First-principles data

gas-phase ligand-exchange reaction TiH₂I₂ + BH₃ → TiH₃I + BH₂I | r²SCAN-D4//ωB97X-D3(BJ) (remark: not checked against measurements) | heat of reaction ΔH at 298 K 127.7 kJ/mol
a-In-Zn-O (cation ratio In:Zn = 1:5), O atom (bonded to 4 Zn; 3.50 Å from the defect) at an O vacancy (charge 0; the missing O was bonded to 4 Zn; nearest metals Zn at 1.7 Å, Zn at 1.7 Å, Zn at 1.8 Å, Zn at 2.4 Å and Zn at 3.2 Å) | r2SCAN (remark: such values missed their lab check; a learned potential made the glass) | ¹⁷O quadrupolar coupling constant C_Q -2.12 MHz | quadrupole asymmetry parameter η 0.38
amorphous In-Ga-Zn oxide (In:Ga:Zn = 3:2:1), O atom (neighbours Ga at 1.82 Å (which has 4 O), In at 2.09 Å (6 O), In at 2.14 Å (6 O)), defect-free, quenched sample 4 | r2SCAN (remark: not checked against measurements; a learned potential made the glass) | initial-state O 1s binding energy relative to the average for oxygen in the defect-free film -0.63 eV
initially unpassivated 4H-SiC(112̄0) with 14.9 nm⁻² adsorbed F, reaction 1/2 F2(g) → F(surface), 1.07 nm² surface cell | HSE06//r²SCAN+rVV10 (remark: r2SCAN+rVV10 missed its lab check on metals; a rebuilt layer, which a real surface needn't reach) | avg. reaction energy, zero to current coverage -4.28 eV | average reaction energy from 11.2 per nm² to this coverage -3.77 eV
gaseous Zr2(C6H15NSi)2(NMe2)4 in the saturated vapor over solid Zr2(C6H15NSi)2(NMe2)4 (C6H15NSi has SMILES CC[Si]([N-2])(CC)CC), hypothetical molecular crystal, P21/c, primitive cell containing 2 f.u., structure prototype: the Ti analog | PBE0-D4//rev-vdW-DF2 (remark: the same calculation in rev-vdW-DF2 missed its lab check on differences between like compounds; melting and decomposition are ignored; this method overstates metal-organics' vapor pressures, on average over tenfold) | mole fraction x at the 1 Torr vapor-pressure temperature 1
reaction Cu(hfac)2(g) + [AlCl3]2(g) + 21/2 H2(g) → CuAl(s) + Al(hfac)Cl2(g) + CH3CCH(g) + C2H4(g) + 4 HCl(g) + 2 H2O(g) + 6 HF(g), hfac: hexafluoroacetylacetonate | rev-vdW-DF2 (remark: this method missed its lab check, putting depositions too far uphill) | ΔEel for the reaction -0.74 eV | reaction free energy at 200 °C with each gas at 1 bar -2.59 eV | reaction free energy at 300 °C with each gas at 1 bar -3.20 eV | reaction free energy at 400 °C with each gas at 1 bar -3.78 eV
the aqueous cleavage of the In-O bond of In(OH)2(H2O)-OSi(OH)3 (a cluster model of a silicate of In) by HF2⁻, 3 further explicit waters, etchant at 1 mol/L, a path on which the metal first binds the new group | LC-ωPBE-D3(BJ)/SMD//B3LYP-D4 (remark: this method missed its lab check; includes the metal's uptake of water; the metal may hold too few waters; forms with a further bridge, which can be much lower, were left out) | third-intermediate free energy relative to infinitely separated reactants (non-water ligand added to the metal, bond still intact, T = 25 °C) -42.4 kJ/mol | ΔG(isolated reactants → In–O cleavage TS4) at 25 °C -25.8 kJ/mol | ΔG of the product complex vs. separated reactants (25 °C) -47.3 kJ/mol
hydroxylated α-cristobalite SiO₂(101) (4.9 OH/nm², single silanols), etch step (*O)3SiBr + HCl(g) → (*O)2SiBrCl + *OH (HCl breaking the Si-O back bond), 1.63 nm² surface cell | HSE06-D3(BJ)//r²SCAN+rVV10 with a CCSD(T) cluster correction (remark: not checked against measurements) | adsorption energy of the pre-reaction complex (negative if exothermic) -0.47 eV
wurtzite aluminium nitride, Be at the Al position next to Zn at the Al position (Be_Al–Zn_Al), charge -1, spin 1/2, about Cs symmetry, nucleus: N with 1 Be at 1.81 Å, 2 Al at 1.90 Å and 1 Zn at 2.24 Å, with the most spin | DD-PBE0 on HSE06 geometries | isotropic hyperfine parameter A_iso of ¹⁴N 16.8 MHz | dipolar hyperfine coupling T of ¹⁴N (A∥ = A_iso + 2T) 30.7 MHz | ¹⁴N nuclear quadrupole coupling constant 5.75 MHz | net unpaired spin inside the atomic Voronoi polyhedron 0.651 electrons
amorphous Al₂O₃ on the (001) surface of SnO, Al atom (bonded to 4 O at 1.87 to 1.94 Å and 1 Sn at 2.66 Å; 1.3 Å from the defect's centre; 0.6 Å into the amorphous Al2O3 from the interface) at a regular Sn-Al bond with added H (charge +1; 0.3 Å into the SnO from the interface) in a stack | PBEsol ΔSCF on HSE06+D3(BJ) geometries (remark: atoms' shifts narrowly missed their lab check; one small model of the interface; the passivant doesn't stay bonded at the defect; the named bond stays whole, and another breaks; the frozen core made Al's shifts 12% off in test molecules) | XPS binding-energy shift of Al 2p from the same atom's defect-free value 0.45 eV | initial-state contribution to the Al 2p core-level shift relative to the same atom without the defect 0.52 eV | final-state component of the Al 2p CLS vs. the same atom in the defect-free cell -0.07 eV
hafnium(IV) oxide (Pca2₁), Si at the Hf position next to an O self-interstitial (Si_Hf–Oᵢ), charge -1, spin 1/2, about C1 symmetry, nucleus: Hf with 7 O at 2.03 to 2.21 Å, 3.42 Å from the atom with the most spin | PBEsol on HSE06 geometries (remark: this charge is never the stable one; the electron may be partly the host's own) | net unpaired spin inside the atomic Voronoi polyhedron 0.008 electrons
amorphous oxide with a metal composition of In:Ga:Zn = 1:2:1, Zn atom (bonded to 4 O; 3.94 Å from the defect) at an O vacancy holding one H (charge +1; as H on metal; the missing O was bonded to 2 In and 1 Ga; nearest metals Ga at 1.9 Å, In at 2.3 Å, In at 2.3 Å, Zn at 3.0 Å and In at 3.7 Å) | LAK on r²SCAN geometries (remark: such values missed their lab check; a learned potential made the glass) | QCC C_Q for Zn-67 13.6 MHz
the gas-phase protolysis SiH2Cl2 + CH3CH2OH → SiH2ClOCH2CH3 + HCl | transition-state theory with Eckart tunneling on CCSD(T)//ωB97X-D3(BJ) (remark: the same calculation in ωB97M-V missed its lab check on rates; part of the path wasn't followed, so the barrier may be higher) | log10 of the high-pressure-limit rate constant (cm³ molecule⁻¹ s⁻¹) at 100 °C -20.3 | log10 of the high-pressure-limit rate constant (cm³ molecule⁻¹ s⁻¹) at 200 °C -19.1 | log10 of the high-pressure-limit rate constant (cm³ molecule⁻¹ s⁻¹) at 300 °C -18.4 | log10 of the high-pressure-limit rate constant (cm³ molecule⁻¹ s⁻¹) at 400 °C -17.8
neutral In–O bond hydrolysis in In(OH)F(H₂O)–OIn(OH)₂(H₂O) (In₂O₃ cluster model) in water, 3 extra explicit H2O, pure water, hydrolysis reaction | ωB97M-V/SMD//B3LYP-D4 (remark: this method missed its lab check; includes the metal's uptake of water; the metal may hold too few waters; forms with a further bridge, which can be much lower, were left out) | ΔGRC relative to isolated reactants (T = 25 °C) -61.5 kJ/mol | ΔGTS relative to the free reactants for In–O bond scission at 25 °C -23.7 kJ/mol | ΔG of the product complex vs. separated reactants (25 °C) -32.9 kJ/mol
Ir (Fm-3m), randomly placed Hf atoms on Ir sites, 2.9 per 100 lattice sites, atoms at rest, averaged over directions | r²SCAN + Kubo-Greenwood on PBEsol geometries (remark: spin-orbit coupling, which is left out, would probably raise it) | electrical resistivity in the T → 0 limit 9.7 μΩ cm | ρ_res/c (c = defect concentration) 3.4 μΩ cm per % of sites
TiC (Fm-3m), I trapped at a vacancy of Ti | r2SCAN (remark: not checked against measurements; the small cell strains the interstitial, raising its energy; the lone vacancy reconstructs, with host C displaced off the lattice sites) | log10 of the vacancy concentration per host atom required to trap 50% of the I at 100 °C -78.9 | log10 of the vacancy concentration per host atom required to trap 50% of the I at 400 °C -43.1 | log10 of the vacancy concentration per host atom required to trap 50% of the I at 800 °C -26.6
yttrium-doped Hf₀.₅Zr₀.₅O₂ in the polar Pca2_1 phase, Y on 12.5% of cation sites with compensating V_O on 3.12% of O sites, biaxially strained (+2%) (111) film, single Hf₁₄Zr₁₄Y₄O₆₂ SQS, coherent polarization reversal, O-crossing path through Pbcm (cation planes traversed) | PBEsol (remark: not checked against measurements; the polar phase is strongly distorted) | switching barrier Eb 180.7 meV per formula unit | ΔE between final and initial polarization states, E_final − E_initial, with dopants kept on their original sites 16.3 meV per formula unit | Ps = ΔP/2 along the c axis 73.9 μC/cm²
gaseous GaO(OH), name: hydroxooxogallium | G0W0@ωB97X-D3(BJ)//ωB97X-D3(BJ) (remark: not checked against measurements) | BE of occupied level 8 (levels counted from the highest, degeneracies grouped) 28.7 eV | BE of occupied level 9 (levels counted from the highest, degeneracies grouped) 32.3 eV
Co substituting for W at the (114)[1-10] symmetric tilt grain boundary in C11b WSi2, substituting for W 2.5 Å from the boundary plane, one solute atom per 0.82 nm² | r2SCAN (remark: not checked against measurements) | segregation energy E_seg (zero: solute substituting in bulk WSi₂, negative: bound) -0.48 eV
Al3Sc (Pm-3m), Bi on Al's site, rich limits set by the pure elements or spontaneous vacancies, ignoring other compounds | r2SCAN (remark: not checked against measurements) | solution energy of Bi under Al-rich conditions, relative to bulk Bi 1.78 eV | solution energy of Bi under Sc-rich conditions, relative to bulk Bi 1.12 eV
wurtzite gallium mononitride (P6₃mc), B at the Ga position next to Mn at the Ga position (B_Ga–Mn_Ga), charge +2, spin 1, about Cs symmetry, nucleus: B with 3 N at 1.53 Å, part of the defect, 3.64 Å from the atom with the most spin | HSE06 (remark: in a test radical the isotropic part was over 25% off the all-electron value) | ¹¹B Fermi contact term A_iso -0.12 MHz | b(¹¹B) (A∥ = a + 2b) 0.54 MHz
bilayer of BiTeBr (Br-Bi-Te from the bottom) on BiTeBr (Te-Bi-Br from the bottom) in AbC CbA stacking, bottom-up stacking notation, uppercase anions | rev-vdW-DF2 (remark: not checked against measurements; sensitive to the choice of valence shells) | relative energy ΔE (reference: AbC AcB stacking) 78.04 meV per unit cell | distance from the top atomic plane of the lower layer to the bottom atomic plane of the upper layer 3.723 Å
bare Mo(110), band of the C-H stretch of CH3 bonded to Al and Mo (the lower in wavenumber of 2 such; one mode per cell) at the reacting site after the step AlMe3 → AlMe2* + Me*, 1.1 nm² cell | rev-vdW-DF2 (remark: not checked against measurements; the product may have lower forms) | infrared intensity I⊥ (per cell, field perpendicular to the surface plane) 1.4 km/mol
a-In-Ga-O (cation ratio In:Ga = 1:2), In atom (bonded to 6 O; 3.08 Å from the defect) at interstitial H (charge -1; as a hydroxyl; nearest metals Ga at 2.4 Å, Ga at 2.4 Å, Ga at 2.5 Å, In at 2.6 Å and Ga at 3.1 Å) | LAK on r²SCAN geometries (remark: such values missed their lab check, which had only other elements; a learned potential made the glass; metals trap two of the electrons, and in HSE06 such forms are almost never as stable as charge +1; includes a lasting rearrangement of the glass; the sign means little, as η is near 1) | ¹¹⁵In quadrupolar coupling constant C_Q 232 MHz
β-Ga2O3 (C2/m), Mo on Ga's site, charge +2, spin 1/2, on the Ga site with 6 O at a mean 2.00 Å, about Cs symmetry, nucleus: Ga with 4 O at 1.82 to 1.91 Å, 3.52 Å from the atom with the most spin, mean of 2 alike | r²SCAN on HSE06 geometries | ⁶⁹Ga nuclear quadrupole coupling eQV_zz/h 23.1 MHz | net unpaired spin inside the atomic Voronoi polyhedron 0.001 electrons
elemental silicon (Fd3̄m), Zr interstitial at the perfect 60° dislocation, Burgers vector 1/2⟨110⟩, line along ⟨110⟩, glide plane (111), core structure: glide set, with a 5/7 ring and its core atoms paired along the line, one defect per 15.4 Å of line | r2SCAN | nearest-neighbour distance of Zr in the bulk, charge state +1 2.52 Å | q_Löwdin(Zr), bulk, defect charge +1 0.15 e | Hirshfeld moment on the Zr atom in the bulk crystal (q = +1) 0.88 Bohr magnetons
gallium monoarsenide (F4̄3m), Cu interstitial at the As core of the perfect 60° dislocation, Burgers vector 1/2⟨110⟩, line along ⟨110⟩, glide plane (111), core structure: glide set, with a 5/7 ring and a single period, one defect per 16.0 Å of line | r2SCAN | nearest-neighbour distance of Cu in the bulk, charge state +1 2.50 Å | q_Löwdin(Cu), bulk, defect charge +1 0.84 e
clean tantalum (110) surface, ordered monolayer of the amine C8H19N (R-NH2 → RNH2*, R = octyl) | BEEF-vdW on rev-vdW-DF2 geometries (remark: not checked against measurements; a small difference, which magnifies errors) | differential reaction energy per molecule from 3.72 to 4.35 molecules/nm² (negative = favorable) -1.7 eV | differential reaction energy per molecule from 4.35 to 5.21 molecules/nm² (negative = favorable) -0.2 eV
formation of Al(C₂H₅)₂* and C₂H₅* from Al(C₂H₅)₃* on the Al-terminated (110) face of Al₃Ta precoated with aluminum at 17.2 at./nm², surface cell area 1.4 nm² | rev-vdW-DF2 (remark: this method missed its lab check on clean surfaces' barriers; the surface itself rearranges; the clean surface's value is doubtful) | transition-state destabilisation relative to the clean surface, both energies referenced to the gas (positive = less stable) 0.60 eV
diamond-cubic Ge (Fd-3m), C on Ge's site next to Ga on Ge's site, at the measured lattice, charge -1, C3v symmetry, local vibrational mode: the 2nd highest of 2 | RPBE | ω_harm (64-site cell, 1 k-point) 529 cm-1
CH₃CHCH₂ on θ-CuAl₂(101), Al/Cu termination | detailed balance with unit sticking on optB88-vdW//rev-vdW-DF2 (remark: the same calculation in rev-vdW-DF2 missed its lab check on binding energies) | log10(k_des/s⁻¹) at 200 °C 12.6 | log10(k_des/s⁻¹) at 300 °C 13.4 | log10(k_des/s⁻¹) at 400 °C 13.9
a-In-Zn-O (cation ratio In:Zn = 1:1), H atom (of a hydroxyl; nearest O at 0.978 and 1.98 Å; its O has In at 2.16 Å (which has 6 O), In at 2.22 Å (5 O)) at interstitial H (charge -1; as a hydroxyl; nearest metals Zn at 2.5 Å, In at 2.6 Å, In at 2.8 Å, Zn at 2.8 Å and In at 3.5 Å) | HSE06 on r²SCAN geometries (remark: such values missed their lab check, which had only other elements; a learned potential made the glass; it may ionize in a larger cell; metals trap two of the electrons, and in HSE06 such forms are almost never as stable as charge +1; includes a lasting rearrangement of the glass) | electric quadrupole coupling constant C_Q of the ²H nucleus 0.258 MHz | quadrupole asymmetry parameter η 0.03